First-principles data

- orthorhombic TiAl₂ [No. 65], Ti_Al, site of multiplicity 2 and symmetry mmm, lowest such form found, with the a axis shorter than b: PBEsol + dilute-defect thermodynamics (remark: not checked against measurements) effective (Arrhenius) formation energy at 300 °C (stoichiometric crystal) 1.11 eV, effective (Arrhenius) formation energy at 300 °C (0.2 at.% excess Al) 2.23 eV, effective (Arrhenius) formation energy at 300 °C (0.2 at.% excess Ti) -0.01 eV
- orthorhombic lutetium monosilicide (LuSi) [No. 63], Lu_Si–Si_i complex, lowest-energy configuration found: RPBE + dilute-defect thermodynamics (remark: not checked against measurements) effective (Arrhenius) formation energy at 300 °C (stoichiometric crystal) 6.15 eV, effective (Arrhenius) formation energy at 300 °C (0.2 at.% excess Lu) 4.30 eV, effective (Arrhenius) formation energy at 300 °C (0.2 at.% excess Si) 7.39 eV
- trigonal Al₃Cu₂ [No. 164], Alᵢ, lowest-energy non-dumbbell interstitial found, in an open site: PBEsol + dilute-defect thermodynamics (remark: not checked against measurements) effective (Arrhenius) formation energy at 300 °C (stoichiometric crystal) 1.34 eV, effective (Arrhenius) formation energy at 300 °C (0.2 at.% excess Al) 1.32 eV, effective (Arrhenius) formation energy at 300 °C (0.2 at.% excess Cu) 1.36 eV
- trigonal Al₃Pt₂ [No. 164], Pt_Al, mult. 2, site sym. 3m.: RPBE + dilute-defect thermodynamics (remark: not checked against measurements) effective (Arrhenius) formation energy at 300 °C (stoichiometric crystal) 2.43 eV, effective (Arrhenius) formation energy at 300 °C (0.2 at.% excess Al) 4.04 eV, effective (Arrhenius) formation energy at 300 °C (0.2 at.% excess Pt) 0.14 eV
- hexagonal niobium disilicide (NbSi₂) [No. 180], Siᵢ, lowest-energy non-dumbbell interstitial found, in an open site: PBEsol + dilute-defect thermodynamics (remark: not checked against measurements) effective (Arrhenius) formation energy at 300 °C (stoichiometric crystal) 3.40 eV, effective (Arrhenius) formation energy at 300 °C (0.2 at.% excess Nb) 4.53 eV, effective (Arrhenius) formation energy at 300 °C (0.2 at.% excess Si) 2.33 eV
- cubic LiAl₃ [No. 221], Liᵢ, lowest-energy non-dumbbell interstitial found, in an open site: RPBE + dilute-defect thermodynamics (remark: not checked against measurements) effective (Arrhenius) formation energy at 300 °C (stoichiometric crystal) 2.14 eV, effective (Arrhenius) formation energy at 300 °C (0.2 at.% excess Al) 2.18 eV, effective (Arrhenius) formation energy at 300 °C (0.2 at.% excess Li) 2.10 eV
- Al5W [P6322], W on Al's site, site of multiplicity 6 and symmetry .2.: r²SCAN + dilute-defect thermodynamics (remark: not checked against measurements) effective (Arrhenius) formation energy at 300 °C (stoichiometric crystal) 2.20 eV, effective (Arrhenius) formation energy at 300 °C (0.2 at.% excess Al) 3.66 eV, effective (Arrhenius) formation energy at 300 °C (0.2 at.% excess W) 0.40 eV
- orthorhombic Ru₂Si [No. 62], Ru_Si: PBEsol + dilute-defect thermodynamics (remark: not checked against measurements) effective (Arrhenius) formation energy at 300 °C (stoichiometric crystal) 1.04 eV, effective (Arrhenius) formation energy at 300 °C (0.2 at.% excess Ru) 0.00 eV, effective (Arrhenius) formation energy at 300 °C (0.2 at.% excess Si) 2.08 eV
- tetragonal CaAl₄ [No. 139], Ca_Al, site with 4 equivalent positions in the cell and -4m2 symmetry: PBEsol + dilute-defect thermodynamics (remark: not checked against measurements) effective (Arrhenius) formation energy at 300 °C (stoichiometric crystal) 2.89 eV, effective (Arrhenius) formation energy at 300 °C (0.2 at.% excess Al) 3.40 eV, effective (Arrhenius) formation energy at 300 °C (0.2 at.% excess Ca) 0.33 eV
- RhSi [Pnma], Si vacancy: PBEsol + dilute-defect thermodynamics (remark: the same calculation in r2SCAN missed its lab check on diffusion in compounds) effective (Arrhenius) formation energy at 300 °C (stoichiometric crystal) 2.22 eV, effective (Arrhenius) formation energy at 300 °C (0.2 at.% excess Rh) 0.71 eV, effective (Arrhenius) formation energy at 300 °C (0.2 at.% excess Si) 3.72 eV
- orthorhombic zirconium monosilicide (ZrSi) [No. 63], Siᵢ, lowest-energy non-dumbbell interstitial found, in an open site: PBEsol + dilute-defect thermodynamics (remark: not checked against measurements) effective (Arrhenius) formation energy at 300 °C (stoichiometric crystal) 4.43 eV, effective (Arrhenius) formation energy at 300 °C (0.2 at.% excess Si) 2.95 eV, effective (Arrhenius) formation energy at 300 °C (0.2 at.% excess Zr) 6.87 eV
- hexagonal pentatitanium trisilicide (Ti₅Si₃) [No. 193], Ti_Si: PBEsol + dilute-defect thermodynamics (remark: not checked against measurements) effective (Arrhenius) formation energy at 300 °C (stoichiometric crystal) 1.45 eV, effective (Arrhenius) formation energy at 300 °C (0.2 at.% excess Si) 3.76 eV, effective (Arrhenius) formation energy at 300 °C (0.2 at.% excess Ti) 0.00 eV
- tetragonal diplatinum silicide (Pt₂Si) [No. 139], Si_Pt: r²SCAN + dilute-defect thermodynamics (remark: not checked against measurements) effective (Arrhenius) formation energy at 300 °C (stoichiometric crystal) 2.88 eV, effective (Arrhenius) formation energy at 300 °C (0.2 at.% excess Pt) 4.62 eV, effective (Arrhenius) formation energy at 300 °C (0.2 at.% excess Si) -0.02 eV
- cubic AlMo₃ [No. 223], v_Mo: RPBE + dilute-defect thermodynamics (remark: the same calculation in r2SCAN missed its lab check on diffusion in compounds) effective (Arrhenius) formation energy at 300 °C (stoichiometric crystal) 2.96 eV, effective (Arrhenius) formation energy at 300 °C (0.2 at.% excess Al) 2.65 eV, effective (Arrhenius) formation energy at 300 °C (0.2 at.% excess Mo) 3.27 eV
- tetragonal Al₃Os₂ [No. 139], Al_Os: PBEsol + dilute-defect thermodynamics (remark: not checked against measurements; uses lower magnetic states in which it wasn't relaxed) effective (Arrhenius) formation energy at 300 °C (stoichiometric crystal) 1.36 eV, effective (Arrhenius) formation energy at 300 °C (0.2 at.% excess Al) 0.00 eV, effective (Arrhenius) formation energy at 300 °C (0.2 at.% excess Os) 2.72 eV
- rhombohedral calcium disilicide (CaSi₂) [No. 166], Caᵢ, lowest-energy non-dumbbell interstitial found, in an open site: PBEsol + dilute-defect thermodynamics (remark: not checked against measurements) effective (Arrhenius) formation energy at 300 °C (stoichiometric crystal) 3.61 eV, effective (Arrhenius) formation energy at 300 °C (0.2 at.% excess Ca) 1.46 eV, effective (Arrhenius) formation energy at 300 °C (0.2 at.% excess Si) 4.45 eV
- orthorhombic zirconium disilicide (ZrSi₂) [No. 63], Zrᵢ, lowest-energy non-dumbbell interstitial found, in an open site: r²SCAN + dilute-defect thermodynamics (remark: not checked against measurements) effective (Arrhenius) formation energy at 300 °C (stoichiometric crystal) 6.26 eV, effective (Arrhenius) formation energy at 300 °C (0.2 at.% excess Si) 7.37 eV, effective (Arrhenius) formation energy at 300 °C (0.2 at.% excess Zr) 4.07 eV
- hexagonal Al₃Zr₄ [No. 191], Zrᵢ, lowest-energy non-dumbbell interstitial found, in an open site: r²SCAN + dilute-defect thermodynamics (remark: not checked against measurements; uses lower magnetic states in which it wasn't relaxed) effective (Arrhenius) formation energy at 300 °C (stoichiometric crystal) 5.19 eV, effective (Arrhenius) formation energy at 300 °C (0.2 at.% excess Al) 5.87 eV, effective (Arrhenius) formation energy at 300 °C (0.2 at.% excess Zr) 4.51 eV
- PdSi [Pnma], Pd vacancy: PBEsol + dilute-defect thermodynamics (remark: the same calculation in r2SCAN missed its lab check on diffusion in compounds) effective (Arrhenius) formation energy at 300 °C (stoichiometric crystal) 0.95 eV, effective (Arrhenius) formation energy at 300 °C (0.2 at.% excess Pd) 1.76 eV, effective (Arrhenius) formation energy at 300 °C (0.2 at.% excess Si) 0.12 eV
- cubic osmium monosilicide (OsSi) [No. 221], Osᵢ, near-⟨01-1⟩ Os-Os split interstitial on the Os site: RPBE + dilute-defect thermodynamics (remark: not checked against measurements; uses lower magnetic states in which it wasn't relaxed) effective (Arrhenius) formation energy at 300 °C (stoichiometric crystal) 7.87 eV, effective (Arrhenius) formation energy at 300 °C (0.2 at.% excess Os) 6.91 eV, effective (Arrhenius) formation energy at 300 °C (0.2 at.% excess Si) 8.84 eV
- hexagonal dipalladium silicide (Pd₂Si) [No. 189], Pdᵢ, lowest-energy non-dumbbell interstitial found, in an open site: r²SCAN + dilute-defect thermodynamics (remark: not checked against measurements; the crystal distorts easily, so it may depend on the cell) effective (Arrhenius) formation energy at 300 °C (stoichiometric crystal) 0.77 eV, effective (Arrhenius) formation energy at 300 °C (0.2 at.% excess Pd) 0.25 eV, effective (Arrhenius) formation energy at 300 °C (0.2 at.% excess Si) 1.08 eV
- VSi2 [P6222], interstitial Si, in an open site, not as a dumbbell, lowest such form found: r²SCAN + dilute-defect thermodynamics (remark: not checked against measurements) effective (Arrhenius) formation energy at 300 °C (stoichiometric crystal) 4.56 eV, effective (Arrhenius) formation energy at 300 °C (0.2 at.% excess Si) 3.52 eV, effective (Arrhenius) formation energy at 300 °C (0.2 at.% excess V) 5.25 eV
- PdAl [P213], Pd on Al's site: r²SCAN + dilute-defect thermodynamics (remark: not checked against measurements) effective (Arrhenius) formation energy at 300 °C (stoichiometric crystal) 1.57 eV, effective (Arrhenius) formation energy at 300 °C (0.2 at.% excess Al) 3.14 eV, effective (Arrhenius) formation energy at 300 °C (0.2 at.% excess Pd) 0.00 eV
- cubic nickel disilicide (NiSi₂) [No. 225], Ni_Si: r²SCAN + dilute-defect thermodynamics (remark: not checked against measurements; which defect holds an off-stoichiometry is unsure) effective (Arrhenius) formation energy at 300 °C (stoichiometric crystal) 1.33 eV, effective (Arrhenius) formation energy at 300 °C (0.2 at.% excess Ni) -0.02 eV, effective (Arrhenius) formation energy at 300 °C (0.2 at.% excess Si) 2.21 eV